Computed values

α-germanium, substitutional Hg dopant (Hg_Ge), at the measured lattice, charge -1, spin 1/2, about Cs symmetry, nucleus: Ge with 3 Ge at 2.42 to 2.45 Å and 1 Hg at 2.51 Å, 4.1 Å from the atom with the most spin, mean of 2 alike / DD-PBE0 on HSE06 geometries (remark: probably depends on the cell's size; sensitive to the k-mesh; the isotropic part lacks core polarization) / isotropic hyperfine coupling A_iso of the ⁷³Ge nucleus -4.23 MHz / b(⁷³Ge) (hyperfine tensor with A∥ = a + 2b) -2.04 MHz